1. MgO, Mg-site Ag, 1×10²⁰ cm⁻³ of defects in the -1 charge state, neglecting phonon-carrier scattering: HSE06 (partly with r2SCAN force constants) + T-matrix and Boltzmann transport (remark: the same calculation in r2SCAN missed its lab check on dopants that give free carriers; the defect's scattering is probably a little low) lattice thermal conductivity (LTC) at T = 200 K 57.1 W/m-K, lattice thermal conductivity (LTC) at T = 400 K 31.2 W/m-K, lattice thermal conductivity (LTC) at T = 600 K 20.7 W/m-K
2. bare Cu(100) surface, ordered monolayer of the alkyne C10H18 (R-C≡CH → RCC* + ½ H2, R = octyl): rev-vdW-DF2 (remark: this kind of calculation missed its lab check) coverage Γ of lowest E per molecule (tested at 3.94, 4.51 and 5.26) 3.94 molecules/nm²
3. N2H4 on clean Si(100)-p(2×2) with buckled dimers, coverage 0.85 per nm², reacted: split into 2 × NH2 (on Si), 1 N-N bond opened: rev-vdW-DF2//r2SCAN+rVV10 (remark: the same calculation in r2SCAN+rVV10 missed its lab check; other products may be lower) reactive chemisorption energy, gas-phase reference (negative = exothermic) -4.25 eV
4. isolated neutral C–Pd diatomic system, best candidate found for the electronic ground state: scalar-relativistic r2SCAN ΔE from the lowest to the next-lowest electronic configuration found at R = 1.2 Å 0.49 eV, ΔE from the lowest to the next-lowest electronic configuration found at R = 1.3 Å 0.38 eV, ΔE from the lowest to the next-lowest electronic configuration found at R = 1.4 Å 0.27 eV, ΔE from the lowest to the next-lowest electronic configuration found at R = 1.5 Å 0.17 eV
5. clean Mo(110) surface, C atom (bonded to 2 H and 2 C; 4.2 Å above the adsorbate-free surface's top heavy atom) of intact adsorbed HexSH, θ = 0.89 nm⁻²: PBEsol ΔSCF on r2SCAN+rVV10 geometries (remark: its lab check passed, but had no case like this; at best metastable, as a reacted form is lower; the hole is probably overscreened in this small cell; a charge-transfer final state, so the main line may lie higher) E_B(C 1s) (E_F = 0, calibrated to one experimental line) 285.58 eV
6. interstitial O at the Σ27 35.4° asymmetric GB (1 -4 1)/(-11 -4 5) in fcc Rh, position 75 in the MLIP stability order of 146 sites (most stable = 1), coverage of 1.09 solute atoms per nm²: r2SCAN + Landauer transport (remark: this method missed its lab check on pure metals' clean boundaries) added area-specific resistance vs. the undoped boundary 0.030 fΩ m², Sharvin-corrected specific resistance 0.475 fΩ m², average probability that an electron coming from the (1 -4 1) grain is reflected 53.0 %, average probability that an electron coming from the (-11 -4 5) grain is reflected 52.6 %, Landauer conductance divided by cross-sectional area 1.111 ×10¹⁵ S/m²
7. c-BN, H interstitial, neutral charge state, 1 unpaired electron, defect concentration 1 × 10²⁰ cm⁻³: PBEsol (partly with r2SCAN force constants) + T-matrix and Boltzmann transport (remark: the same calculation in r2SCAN missed its lab check; leaves out scattering by the defect's spin or reorientation; from a small supercell, whose images affect the defect strongly) 300 K lattice thermal conductivity with phonon MFPs boundary-limited to 20 nm 60.7 W/m-K, 300 K lattice thermal conductivity with phonon MFPs boundary-limited to 100 nm 162 W/m-K, 300 K lattice thermal conductivity with phonon MFPs boundary-limited to 1000 nm 348 W/m-K
8. perovskite (SrTiO3)_8 containing 1 Ti-site Ta and 1 O-site N, lowest-energy config. found, stress = 0, SG P1, pseudocubic a ≤ b ≤ c: DFT-PBEsol (remark: not checked against measurements) lattice constant a 3.889 Å, cell length b 3.890 Å, length of lattice vector c 3.953 Å, V_f.u. 59.79 Å^3, ⟨B–X–B⟩ angle (B = octahedral cation, X = bridging anion) 169.4 degrees
9. aqueous cleavage of the As-O bond of As(OH)2-OAs(OH)2 (a cluster model of the native oxide of a III-V compound of As) by HF2⁻, direct mechanism with no adduct intermediate, 3 additional explicit waters, etchant concentration 1 mol/L: ωB97M-V/SMD//B3LYP-D4 (remark: this method missed its lab check) electronic energy of the pre-reaction complex with respect to the separated reactants -61.2 kJ mol⁻¹, electronic energy of the transition state relative to the separated reactants (As-F forms, As-O breaks and H transfer) 0.8 kJ/mol, ΔE_elec of the product complex vs. separated reactants -63.7 kJ mol⁻¹
10. CuAl2 in #140, Al-site Mg: PBEsol + defect scattering theory (remark: not checked against measurements) average residual resistivity per at.% over crystal directions, dilute limit 2.27 μΩ cm per at.%
11. the gas-phase dissociation AsH2(tBu) → AsH2 + tBu: B2GP-PLYP-D3(BJ)//ωB97X-D3(BJ) (remark: not checked against measurements) bond dissociation energy (BDE) at 0 K 2.38 eV
12. bcc Mo(100) under a graphene monolayer, periodic surface cell of 159 Å²: LAK + Boltzmann transport (remark: the same calculation in r2SCAN missed its lab check; the bare face reconstructs in this cell) fraction of drift momentum lost in surface scattering, 1 - p (0 if specular) 0.777, (ρ − ρ_bulk)·d per surface of a thick film 10.44 μΩ cm nm
13. clean Ru(0001) surface, methoxo(methyl)bis(methylcyclopentadienyl)hafnium adsorbed on a full inhibitor layer of trimethoxy(propyl)silane (bound by Si(nPr)(OMe)3 → SiC6H15O3* + ½ H2; 1.9 per nm²), less one molecule per cell,, supercell area of 1.57 nm²: transition-state theory on r2SCAN+rVV10 (remark: not checked against measurements; with estimated vibrations) Arrhenius desorption activation energy of the intact molecule at 250 °C 1.87 eV, log10(ν_des / s⁻¹) for desorption of the intact molecule at 250 °C 21.4, lg(k_des/s⁻¹), molecular desorption, T = 150 °C -0.9, lg(k_des/s⁻¹), molecular desorption, T = 250 °C 3.3, lg(k_des/s⁻¹), molecular desorption, T = 350 °C 6.2
14. nitrided SiO2/4H-SiC (polar faces), Si atom (bonded to 3 C at 1.78 to 1.81 Å; 2.0 Å from the defect's centre; 1.1 Å into the 4H-SiC from the interface at the Si face (0001) of 4H-SiC) at an O vacancy (charge +2; 0.9 Å into the amorphous SiO2 from the interface at the Si face (0001) of 4H-SiC) in a stack: hybrid DFT (HSE06) (remark: one small model of the interface) q_IAO(Si) in the ground state 1.15 e
15. an isolated pair of neutral Ag and I atoms, lowest electronic state found, relative to the separate atoms: scalar-relativistic r2SCAN (remark: not checked against measurements) interatomic potential energy U(r) at r = 0.35 Å 9223.7 eV, interatomic potential energy U(r) at r = 0.4 Å 6408.1 eV, interatomic potential energy U(r) at r = 0.45 Å 4650.4 eV, interatomic potential energy U(r) at r = 0.5 Å 3456.9 eV, interatomic potential energy U(r) at r = 0.6 Å 1962.4 eV, interatomic potential energy U(r) at r = 0.7 Å 1138.4 eV
16. isolated neutral He–Kr diatomic system, lowest state found, E(AB) − E(A) − E(B): scalar-relativistic MP2 (remark: the same calculation in r2SCAN missed its lab check on noble gases' repulsion below 80 eV) interatomic potential energy U(r) at r = 0.7 Å 72.95 eV, interatomic potential energy U(r) at r = 0.8 Å 48.97 eV, interatomic potential energy U(r) at r = 1 Å 25.66 eV, interatomic potential energy U(r) at r = 1.1 Å 18.95 eV, interatomic potential energy U(r) at r = 1.2 Å 13.99 eV, interatomic potential energy U(r) at r = 1.3 Å 10.27 eV
17. an adlayer of atomic Cl on Si-terminated ZrSi2(021) (axes c < a < b), 0.92 nm² cell: RPBE//rev-vdW-DF2 (remark: not checked against measurements; the surface itself rearranges; may be far too high, as forms that rebuild the surface were set aside) average formation energy per adsorbate with respect to Cl2 gas, 9.8 adsorbates/nm² -1.60 eV, average formation energy per adsorbate with respect to Cl2 gas, 10.9 adsorbates/nm² -1.51 eV
18. SiH2F(ads) → SiHF(ads) + H(ads) on Si-terminated RhSi(011) (MnP type, axes b < a < c): rev-vdW-DF2 (remark: the saddle is mainly another motion than the bond's breaking) TS Si···H distance (bond cleavage) 1.70 Å, ν‡ (magnitude of the imaginary frequency, fixed slab) 107 cm^-1, net QTAIM charge on the adsorbate in the transition state 0.01 e, ZPE correction to the forward barrier -0.05 eV
19. Mo(OH)(a) → Mo(a) + OH(a) on the (112) face of tetragonal MoSi2 terminated by Si: harmonic transition-state theory on optB88-vdW//rev-vdW-DF2 (remark: the same calculation in rev-vdW-DF2 missed its lab check on barriers; the saddle is mainly another motion than the bond's breaking) log10(k_f/s⁻¹) at 200 °C -0.9, log10(k_f/s⁻¹) at 300 °C 1.4, log10(k_f/s⁻¹) at 400 °C 3.0, log10 of the site-normalized backward rate constant in s⁻¹ at unit coverages, 300 °C 3.5
20. gaseous SiCl3OCH3, 10 Pa in 100 Pa N2: unimolecular rate theory on r2SCAN-D4//PBE0-D3(BJ) (remark: the same calculation in ωB97M-V missed its lab check on main-group rates) log10(total rate constant/s⁻¹) for single-step unimolecular thermal decomposition at 100 °C -32.9, log10(total rate constant/s⁻¹) for single-step unimolecular thermal decomposition at 200 °C -22.8, log10(total rate constant/s⁻¹) for single-step unimolecular thermal decomposition at 300 °C -15.6, log10(total rate constant/s⁻¹) for single-step unimolecular thermal decomposition at 400 °C -10.5, onset temperature of one-step unimolecular decomposition, criterion k_tot = 0.01 s⁻¹ 685 °C
21. antipolar orthorhombic (Pbca) Hf0.5Zr0.5O2 with Co on 9.38% of the cation sites and compensating vacancies on 4.69% of the O sites, stress-free, one quasi-random Zr15Hf14Co3O61 cell: HSE06 on r2SCAN+rVV10 geometries (remark: not checked against measurements) theoretical band-gap energy (counting any defect levels) 4.25 eV
22. m-HfO2 (010) slab in vacuum (P21/c, 5 cation layers), bare surfaces: r2SCAN on r2SCAN+rVV10 geometries (remark: not checked against measurements; it may have no barrier to the lower form; only metastable) E_surf (mean of both faces) 1.93 J m-2, E_rel (reference: bulk monoclinic P21/c) 633.2 meV per cation, magnitude of the vacuum-level step across the film 0.08 eV
23. hydroxylated α-quartz SiO2(0001) (9.7 geminal silanols/nm²), etch step (*O)2SiF2 + Cl2(g) → (*O)SiClF2 + *OCl (Cl2 breaking the Si-O back bond), in-plane cell area of 1.44 nm²: r2SCAN+rVV10 vacuum-aligned HOMO level of the starting slab -8.17 eV, LUMO level of the slab before the etch step (E_vac = 0) -1.95 eV, Δμ_⊥ per cell (initial surface → TS, outward positive) 0.01 e Å
24. ZnInGaO4 in #160, In-site Pt, ordered structure, charge state +1, phonon-carrier scattering neglected, directionally averaged: r2SCAN + T-matrix and Boltzmann transport (remark: this method missed its lab check on dopants that give free carriers; the defect's scattering is probably a little low; the real, disordered material conducts heat much less well) lattice thermal conductivity at room temperature for a defect concentration of 1 × 10¹⁷ cm⁻³ 24.8 W/m-K, k_L (300 K, defect conc. 1e18 cm⁻³) 24.7 W/m-K, lattice thermal conductivity κ_l (300 K, 1e19 defects/cm³) 24.5 W/m-K, lattice contribution to the thermal conductivity at room temperature with 1 × 10²⁰ defects per cm³ 22.6 W/m-K, phononic thermal conductivity at room temperature with 1 × 10²¹ defects per cubic centimetre 15.6 W/m-K
25. amorphous In-Ga-Zn oxide (In:Ga:Zn = 1:1:2), O atom (bonded to 1 In and 3 Zn at 1.90 to 2.24 Å), defect-free, quenched sample 4: DFT (r2SCAN) (remark: such values missed their lab check; a learned potential made the glass) oxygen-17 quadrupolar coupling C_Q 3.26 MHz, EFG asymmetry parameter η 0.36
26. amorphous phase of In-Ga-Zn-O with 1:1:4 cation stoichiometry, Zn atom (bonded to 4 O at 1.93 to 2.00 Å), pristine structure from quench run 1: LAK on r2SCAN geometries (remark: such values missed their lab check; a learned potential made the glass) QCC C_Q for Zn-67 14.5 MHz
27. tetragonal P42/nmc phase of Hf0.5Zr0.5O2 with La (6.25% of cation sites) and Ga (6.25% of cation sites), charge-balanced by vacancies on 3.12% of the O sublattice, unstressed, disorder represented by a single Hf14Zr14La2Ga2O62 quasirandom cell: r2SCAN+rVV10 (remark: this method missed its lab check; the tetragonal cell is distorted, and is tetragonal only on average; the cell is held, and may deform if free) mean strain-clamped static permittivity, electronic plus ionic 34.1, lowest eigenvalue of the clamped static dielectric tensor 25.5, intermediate principal value of the clamped static dielectric tensor 32.1, largest principal static relative permittivity ε^S 44.7
28. wurtzite Al0.67Sc0.33N with Mg on 4.17% of the cation sites and O on 4.17% of the anion sites, unstressed, disorder represented by a single Al30Sc16Mg2N46O2 quasirandom cell: DFT (LDA) (remark: the same calculation in r2SCAN+rVV10 missed its lab check) kt2 (electromechanical coupling) 33.1 %
29. Al3Sc in #221, C interstitial, CH4/H2 atmosphere at 1 bar per gas, in the absence of compound formation: RPBE on rescaled r2SCAN geometries (remark: not checked against measurements) common logarithm of the equilibrium C-to-host atom ratio in solid solution at 100 °C -22.3, common logarithm of the equilibrium C-to-host atom ratio in solid solution at 400 °C -10.1, common logarithm of the equilibrium C-to-host atom ratio in solid solution at 800 °C -4.2
30. a-TiO2 (4.1 OH/nm²), reaction O-[C3H9Si]* + Hf(NMe2)4 → O-Hf(NMe2)3* + [C3H9Si]NMe2 (Hf(NMe2)4 = tetrakis(dimethylamido)hafnium) at a full inhibitor layer of (dimethylamino)trimethylsilane (bound by SiMe3(NMe2) + H* → SiC3H9* + C2H7N; 3.4 per nm²), less one molecule per cell,, A = 1.46 nm², P = 10 Pa: transition-state theory on r2SCAN+rVV10 (remark: not checked against measurements; an unconfirmed saddle; one patch of a glass that a learned potential made; with estimated vibrations) log10(A / s⁻¹) for the reaction from the adsorbed state at 250 °C 9.1, base-10 logarithm of the unimolecular rate constant from the adsorbed state in s⁻¹ at 250 °C -9.4
31. gaseous NbH5, name: niobium pentahydride: ωB97X-D3(BJ) ZPVE 0.848 eV, lowest harmonic vibrational wavenumber 156 cm^-1, maximum harmonic wavenumber ν̃_max 1965 cm^-1
32. gaseous Ni(N2), name: (dinitrogen)nickel: B2GP-PLYP-D3(BJ)//ωB97X-D3(BJ) (remark: not checked against measurements) vertical ionization potential 8.15 eV, AIE 7.95 eV, VDE (anion optimizes to a loose complex of fragments) 1.23 eV